Computed values

The CTB on (111) in ZnS in F-43m, No. 216 (rotational twin, 3% compressive strain normal to the plane, including the work against the corresponding constant stress, periodic images 36 Å apart) was studied in r2SCAN (remark: not checked against measurements; a shift away from the gap comes only from the repetition), where its calculated band-gap shrinkage equals -0.016 eV, its valence band edge shift with respect to the perfect crystal equals -0.006 eV and its CBM shift relative to the perfect crystal equals 0.010 eV.
Within HSE06 on r²SCAN geometries, the (110) APB in GaP in F-43m, No. 216 (after in-plane rigid-body translation from the ideal structure, 3% tensile strain normal to the plane, including work against the constant stress, fault spacing 30 Å) (remark: not checked against measurements) is found to have a calculated band-gap shrinkage of 0.428 eV, a valence band edge shift with respect to the perfect crystal of 0.314 eV, a CBM shift relative to the perfect crystal of -0.115 eV and a calculated energy gap Eg of the pristine crystal (no fault) of 2.059 eV.
The inclusion of four cubically stacked layers on (0001) in BeO in P63mc (both faces together, repeated every 52 Å) was studied in HSE06 on r²SCAN geometries (remark: not checked against measurements), where its calculated band-gap shrinkage equals 0.650 eV, its valence band edge shift with respect to the perfect crystal equals 0.098 eV, its CBM shift relative to the perfect crystal equals -0.553 eV and its calculated energy gap Eg of the pristine crystal (no fault) equals 9.564 eV.
The single-layer Shockley stacking fault, (3,1) in Zhdanov's notation, in the (0001) plane of SiC in P63mc, No. 186 (polytype 4H, Zhdanov indices towards the silicon face, 2% equibiaxial in-plane tension (strain), supercell with a fault every 50 Å) was studied in HSE06 on r²SCAN geometries (remark: not checked against measurements; a shift away from the gap comes only from the repetition), where its calculated band-gap shrinkage equals 0.253 eV, its valence band edge shift with respect to the perfect crystal equals -0.007 eV and its CBM shift relative to the perfect crystal equals -0.260 eV.
Within TASK on r²SCAN geometries, the (0001) extrinsic stacking fault in Ge in P63/mmc, No. 194 (with a periodicity of 56 Å) (remark: not checked against measurements; a shift away from the gap comes only from the repetition) is found to have a calculated band-gap shrinkage of -0.029 eV, a valence band edge shift with respect to the perfect crystal of -0.021 eV and a CBM shift relative to the perfect crystal of 0.008 eV.
The (111) intrinsic stacking fault in InP in F-43m, No. 216 (biaxially stretched by 2% in the plane, recurring with a period of 47 Å) was studied in TASK on r²SCAN geometries (remark: not checked against measurements; a shift away from the gap comes only from the repetition), where its calculated band-gap shrinkage equals -0.021 eV, its valence band edge shift with respect to the perfect crystal equals -0.006 eV and its CBM shift relative to the perfect crystal equals 0.015 eV.
The (110) APB in GaAs in F-43m, No. 216 (after in-plane rigid-body translation from the ideal structure, repeat period 30 Å) was studied in HSE06 on r²SCAN geometries (remark: not checked against measurements), where its calculated band-gap shrinkage equals 0.347 eV, its valence band edge shift with respect to the perfect crystal equals 0.309 eV, its CBM shift relative to the perfect crystal equals -0.038 eV and its calculated energy gap Eg of the pristine crystal (no fault) equals 1.353 eV.
Within TASK on r²SCAN geometries, the intrinsic stacking fault on (111) in ZnTe in F-43m (under 2% compressive biaxial strain in the plane, repeated every 50 Å) (remark: not checked against measurements; a shift away from the gap comes only from the repetition) is found to have a calculated band-gap shrinkage of 0.001 eV, a valence band edge shift with respect to the perfect crystal of 0.006 eV and a CBM shift relative to the perfect crystal of 0.006 eV.